Simulation summary

Within DFT (r2SCAN), Zn3BiI3 in Pm is found to have an E_f of -0.49 eV atom⁻¹.